DFT results

When ThPb3 (Pm-3m) is measured, the density is 12.31 g/cm³ (L12, X-ray density, X-ray powder diffraction). ThPb3 (space group #221) was studied in DFT-r2SCAN, where its mass density equals 12.09 g/cm3, its signed distance to the hull of all other phases (positive above) equals 0 meV/atom, its cohesive energy equals 3.92 eV/atom and its density of states at the Fermi level equals 0.76 per eV per atom.